First-principles data

Within HSE06 hybrid DFT, a Zn atom occupying a Ge lattice site in rutile GeO$_{2}$ (P4$_{2}$/mnm, No. 136) (net magnetization 1 μB (q = -1), 0 μB (q = -2)) (remark: such energies were too low in their lab check) is found to have a vertical emission energy for radiative capture of an electron by the defect in charge state -1 of 2.04 eV, a vertical optical transition energy for electron ionization at q = -2 of 3.47 eV, a vertical photoluminescence energy for hole capture at charge -2 of 0.30 eV and a vertical photoionisation energy for hole release from charge state -1 of 1.73 eV.
A Mo atom occupying a Zn lattice site in ZnO (net magnetization 1 μB (q = +3), 2 μB (q = +2)) was studied in HSE06 hybrid DFT (remark: such energies were too low in their lab check), where its vertical emission energy for radiative capture of an electron by the defect in charge state +3 equals 0.38 eV, its vertical optical transition energy for electron ionization at q = +2 equals 2.43 eV, its vertical photoluminescence energy for hole capture at charge +2 equals 0.11 eV and its vertical photoionisation energy for hole release from charge state +3 equals 2.17 eV.
Within r2SCAN meta-GGA, Re on Al's site in wurtzite AlN (P63mc) (net spin 0 μB at charge +4 and 1 μB at charge +3) (remark: an unsure charge correction; one charge would lose its carrier to a band; such energies were too low in their lab check) is found to have a vertical emission energy for radiative capture of an electron by the defect in charge state +4 of 4.53 eV and a vertical photoionisation energy for hole release from charge state +4 of 0.38 eV.
W on Hf's site next to a vacancy of O in monoclinic HfO2 (P21/c) (on the O site with 4 Hf neighbours at a mean 2.20 Å, net spin 2 μB at charge +2 and 1 μB at charge +1, in a metastable form at charge +2) was studied in HSE06 hybrid DFT (remark: the host also self-traps holes; such energies were too low in their lab check), where its vertical photoluminescence energy for hole capture at charge +1 equals 2.01 eV and its vertical photoionisation energy for hole release from charge state +2 equals 4.18 eV.
Within DD-r2SCAN, In on Si's site next to Te on Si's site in diamond cubic Si (Fd-3m) (net spin 0 μB at charge +1 and 1 μB at charge 0) (remark: depends on the cell's size; such values missed their lab check) is found to have a vertical emission energy for radiative capture of an electron by the defect in charge state +1 of 0.11 eV, a vertical optical transition energy for electron ionization at q = 0 of 0.18 eV, a vertical photoluminescence energy for hole capture at charge 0 of 0.97 eV and a vertical photoionisation energy for hole release from charge state +1 of 1.04 eV.
Within HISS, the complex formed by a P atom occupying a Si lattice site and a vacancy on the Si sublattice in zinc-blende Si$_{0.5}$Ge$_{0.5}$ (F-43m, No. 216) (ordered-alloy cell, N↑ − N↓ equivalent to 0 μB with defect charge +1 and 1 μB with defect charge 0) (remark: the same atoms are lower as another defect; the spin is unsure; a lower electronic state was found; such values missed their lab check) is found to have a vertical emission energy for radiative capture of an electron by the defect in charge state +1 of 0.95 eV, a vertical optical transition energy for electron ionization at q = 0 of 1.34 eV and a vertical photoionisation energy for hole release from charge state +1 of 0.40 eV.
The complex formed by a Mg atom occupying a Si lattice site and a P atom occupying a C lattice site in 4H-SiC (on the quasi-cubic site of C and the quasi-cubic site of Si, net spin 2 μB at charge +1 and 1 μB at charge 0) was studied in DD-r2SCAN (remark: the spin is unsure; such values missed their lab check), where its vertical emission energy for radiative capture of an electron by the defect in charge state +1 equals 2.48 eV, its vertical optical transition energy for electron ionization at q = 0 equals 3.28 eV, its vertical photoluminescence energy for hole capture at charge 0 equals 0.22 eV and its vertical photoionisation energy for hole release from charge state +1 equals 1.03 eV.
Within HISS, C on O's site next to interstitial Cu in alpha-quartz SiO2 (P3221) (net spin 0 μB at charge +3 and 1 μB at charge +2, in a metastable form at charge +2) (remark: the same atoms are lower as another defect; the pair isn't bound at some charges; an unsure charge correction; such values missed their lab check) is found to have a vertical emission energy for radiative capture of an electron by the defect in charge state +3 of 5.42 eV, a vertical optical transition energy for electron ionization at q = +2 of 8.91 eV, a vertical photoluminescence energy for hole capture at charge +2 of 0.06 eV and a vertical photoionisation energy for hole release from charge state +3 of 3.55 eV.
Within DD-r2SCAN, Bi on Y's site in cubic Y2O3 (Ia-3) (on the Y site with 6 O neighbours at a mean 2.28 Å, net spin 1 μB at charge +1 and 0 μB at charge 0) (remark: one charge is never the lowest (negative U); the host also self-traps holes; such values missed their lab check) is found to have a vertical photoluminescence energy for hole capture at charge 0 of 1.29 eV and a vertical photoionisation energy for hole release from charge state +1 of 3.50 eV.
The complex formed by a C atom occupying a Si lattice site and a Hf atom occupying a Si lattice site in beta-Si$_{3}$N$_{4}$ (P6$_{3}$/m, No. 176) (spin state with total moment 1 μB for defect charge +1 and 0 μB for defect charge 0, metastable form of the defect at charge +1) was studied in DD-r2SCAN (remark: such values missed their lab check), where its vertical emission energy for radiative capture of an electron by the defect in charge state +1 equals 5.16 eV and its vertical photoionisation energy for hole release from charge state +1 equals 1.79 eV.
Within DD-r2SCAN, Y on Zr's site next to a vacancy of O in HfZrO4 (Pc) (on the O site with 1 Hf + 2 Zr neighbours at a mean 2.11 Å, net spin 1 μB at charge -2 and 0 μB at charge -3) (remark: one charge is never the lowest (negative U); the pair isn't bound at some charges; the host also self-traps holes; such values missed their lab check) is found to have a vertical photoluminescence energy for hole capture at charge -3 of 4.76 eV.
Within DD-r2SCAN, the complex formed by a substitutional As impurity and a substitutional P impurity in Ge (spin state with total moment 1 μB for defect charge +1 and 0 μB for defect charge 0, metastable form of the defect at charge 0) (remark: the pair isn't bound at some charges; such values missed their lab check) is found to have a vertical emission energy for radiative capture of an electron by the defect in charge state +1 of 0.20 eV, a vertical optical transition energy for electron ionization at q = 0 of 0.47 eV, a vertical photoluminescence energy for hole capture at charge 0 of 0.23 eV and a vertical photoionisation energy for hole release from charge state +1 of 0.50 eV.
Within r2SCAN meta-GGA, Ag on Ti's site in tetragonal SrTiO3 (I4/mcm) (net spin 2 μB at charge -1 and 1 μB at charge -2) (remark: depends on the cell's size; may include a distortion of the host itself; such energies were too low in their lab check) is found to have a vertical emission energy for radiative capture of an electron by the defect in charge state -1 of 0.23 eV, a vertical optical transition energy for electron ionization at q = -2 of 1.98 eV, a vertical photoluminescence energy for hole capture at charge -2 of 0.32 eV and a vertical photoionisation energy for hole release from charge state -1 of 2.07 eV.
A B antisite on the N site in c-BN (net magnetization 1 μB (q = +1), 2 μB (q = 0)) was studied in DD-r2SCAN (remark: the spin is unsure; such values missed their lab check), where its vertical emission energy for radiative capture of an electron by the defect in charge state +1 equals 3.66 eV, its vertical optical transition energy for electron ionization at q = 0 equals 5.85 eV, its vertical photoluminescence energy for hole capture at charge 0 equals 0.83 eV and its vertical photoionisation energy for hole release from charge state +1 equals 3.02 eV.
The C self-interstitial in diamond (C) (net magnetization 1 μB (q = +1), 0 μB (q = 0)) was studied in DD-r2SCAN (remark: a lower electronic state was found; the spin is unsure; may be a broken-symmetry spin state; such values missed their lab check), where its vertical emission energy for radiative capture of an electron by the defect in charge state +1 equals 4.36 eV, its vertical optical transition energy for electron ionization at q = 0 equals 4.77 eV, its vertical photoluminescence energy for hole capture at charge 0 equals 0.82 eV and its vertical photoionisation energy for hole release from charge state +1 equals 1.23 eV.
Within HSE06 hybrid DFT, a Ca atom occupying a Sn lattice site in tetragonal rutile SnO$_{2}$ (net magnetization 1 μB (q = -1), 0 μB (q = -2)) (remark: such energies were too low in their lab check) is found to have a vertical emission energy for radiative capture of an electron by the defect in charge state -1 of 0.43 eV, a vertical optical transition energy for electron ionization at q = -2 of 2.51 eV, a vertical photoluminescence energy for hole capture at charge -2 of 0.35 eV and a vertical photoionisation energy for hole release from charge state -1 of 2.43 eV.
Pt at an interstitial site in sapphire (Al$_{2}$O$_{3}$) (net magnetization 0 μB (q = +2), 1 μB (q = +1)) was studied in HISS (remark: such values missed their lab check), where its vertical emission energy for radiative capture of an electron by the defect in charge state +2 equals 2.82 eV, its vertical optical transition energy for electron ionization at q = +1 equals 6.99 eV, its vertical photoluminescence energy for hole capture at charge +1 equals 2.45 eV and its vertical photoionisation energy for hole release from charge state +2 equals 6.62 eV.
The complex formed by a Si atom occupying a Ga lattice site and a Zn antisite on the Ga site in InGaZnO$_{4}$ (P2/m, No. 10) (cation-ordered structure, total magnetic moment 1 μB for q = +1 and 0 μB for q = 0) was studied in HSE06 hybrid DFT (remark: such energies were too low in their lab check), where its vertical emission energy for radiative capture of an electron by the defect in charge state +1 equals 1.58 eV and its vertical photoionisation energy for hole release from charge state +1 equals 1.44 eV.
A Mo atom occupying a Cd lattice site in CdTe (net magnetization 2 μB (q = +2), 3 μB (q = +1)) was studied in r2SCAN meta-GGA (remark: such energies were too low in their lab check), where its vertical emission energy for radiative capture of an electron by the defect in charge state +2 equals 0.50 eV, its vertical optical transition energy for electron ionization at q = +1 equals 1.11 eV, its vertical photoluminescence energy for hole capture at charge +1 equals 0.06 eV and its vertical photoionisation energy for hole release from charge state +2 equals 0.67 eV.
A P atom occupying an O lattice site in monoclinic Ga$_{2}$O$_{3}$ (O sublattice position coordinated by 3 Ga atoms, mean separation 1.87 Å, total spin magnetization 1 μB (charge state +2), 0 μB (charge state +1), metastable state of the +2 defect) was studied in HISS (remark: one charge is never the lowest (negative U); the host also self-traps holes; such values missed their lab check), where its vertical photoluminescence energy for hole capture at charge +1 equals 0.41 eV and its vertical photoionisation energy for hole release from charge state +2 equals 2.90 eV.
A N atom occupying an O lattice site in zircon (ZrSiO$_{4}$) (spin state with total moment 1 μB for defect charge +2 and 0 μB for defect charge +1, metastable form of the defect at charge +1) was studied in DD-r2SCAN (remark: one charge is never the lowest (negative U); the same atoms are lower as another defect; such values missed their lab check), where its vertical emission energy for radiative capture of an electron by the defect in charge state +2 equals 4.10 eV, its vertical optical transition energy for electron ionization at q = +1 equals 6.78 eV, its vertical photoluminescence energy for hole capture at charge +1 equals 0.90 eV and its vertical photoionisation energy for hole release from charge state +2 equals 3.58 eV.
Mn on Ti's site in rutile TiO2 (P42/mnm) (net spin 3 μB at charge 0 and 4 μB at charge -1) was studied in DD-r2SCAN (remark: depends on the cell's size; such values missed their lab check), where its vertical emission energy for radiative capture of an electron by the defect in charge state 0 equals 0.69 eV and its vertical optical transition energy for electron ionization at q = -1 equals 2.80 eV.
A vanadium atom occupying a Zr lattice site in baddeleyite (ZrO$_{2}$) (net magnetization 2 μB (q = -1), 3 μB (q = -2)) was studied in HSE06 hybrid DFT (remark: the host also self-traps holes; such energies were too low in their lab check), where its vertical photoluminescence energy for hole capture at charge -2 equals 3.43 eV.
An As antisite on the B site in zinc-blende BAs (net magnetization 0 μB (q = +2), 1 μB (q = +1)) was studied in HSE06 hybrid DFT (remark: such energies were too low in their lab check), where its vertical emission energy for radiative capture of an electron by the defect in charge state +2 equals 0.92 eV, its vertical optical transition energy for electron ionization at q = +1 equals 1.06 eV, its vertical photoluminescence energy for hole capture at charge +1 equals 0.76 eV and its vertical photoionisation energy for hole release from charge state +2 equals 0.91 eV.
A Cr atom occupying a Mg lattice site in MgO (net magnetization 2 μB (q = +2), 3 μB (q = +1)) was studied in HSE06 hybrid DFT (remark: such energies were too low in their lab check), where its vertical emission energy for radiative capture of an electron by the defect in charge state +2 equals 4.74 eV and its vertical photoionisation energy for hole release from charge state +2 equals 1.80 eV.
A C atom occupying an O lattice site in A-type La$_{2}$O$_{3}$ (net magnetization 2 μB (q = 0), 1 μB (q = -1)) was studied in DD-r2SCAN (remark: the host also self-traps holes; such values missed their lab check), where its vertical photoluminescence energy for hole capture at charge -1 equals 2.80 eV and its vertical photoionisation energy for hole release from charge state 0 equals 4.32 eV.
Au on Zn's site in zinc-blende ZnSe (F-43m) (net spin 1 μB at charge 0 and 0 μB at charge -1) was studied in DD-r2SCAN (remark: such values missed their lab check), where its vertical emission energy for radiative capture of an electron by the defect in charge state 0 equals 1.71 eV, its vertical optical transition energy for electron ionization at q = -1 equals 2.15 eV, its vertical photoluminescence energy for hole capture at charge -1 equals 0.66 eV and its vertical photoionisation energy for hole release from charge state 0 equals 1.10 eV.
A Ca atom occupying a La lattice site in rhombohedral perovskite LaAlO$_{3}$ (net magnetization 2 μB (q = +1), 1 μB (q = 0)) was studied in DD-r2SCAN (remark: such values missed their lab check), where its vertical emission energy for radiative capture of an electron by the defect in charge state +1 equals 4.49 eV and its vertical photoionisation energy for hole release from charge state +1 equals 1.75 eV.
Cr on Al's site in zinc-blende AlAs (F-43m) (net spin 2 μB at charge +1 and 3 μB at charge 0) was studied in HISS (remark: may be a broken-symmetry spin state; such values missed their lab check), where its vertical emission energy for radiative capture of an electron by the defect in charge state +1 equals 1.86 eV, its vertical optical transition energy for electron ionization at q = 0 equals 2.24 eV, its vertical photoluminescence energy for hole capture at charge 0 equals 0.14 eV and its vertical photoionisation energy for hole release from charge state +1 equals 0.52 eV.
A Mo atom occupying a Ga lattice site in GaP (net magnetization 1 μB (q = 0), 0 μB (q = -1)) was studied in HISS (remark: such values missed their lab check), where its vertical emission energy for radiative capture of an electron by the defect in charge state 0 equals 0.71 eV, its vertical optical transition energy for electron ionization at q = -1 equals 0.89 eV, its vertical photoluminescence energy for hole capture at charge -1 equals 1.65 eV and its vertical photoionisation energy for hole release from charge state 0 equals 1.83 eV.